DFT results

[r2SCAN] PtSSe, 2D sheet, on the lattice of SnSSe (remark: doubtful): electron affinity = 5.06 eV
[HSEsol] TiPt2Se3S3, 2D sheet (remark: doubtful: the step to a band edge, which was taken from another method's bands, may not hold here): electron affinity = 5.26 eV
[PBEsol] Bi2Te2Se, sheet, +2.4% biaxial strain in its plane: electron affinity = 4.96 eV
[HSE06@PBE] Bi2Se3, 2D sheet: electron affinity = 4.82 eV
[revPBE] WSe2, 2D sheet: electron affinity = 3.52 eV
[HSE06@PBE] Ge2NCl, sheet: electron affinity = 3.81 eV
[LAK] MoSeTe, sheet, +0.5% biaxial strain in its plane (remark: doubtful): electron affinity = 4.49 eV
[r2SCAN] VOBr, 2D sheet, +0.75% biaxial strain in its plane: electron affinity = 5.32 eV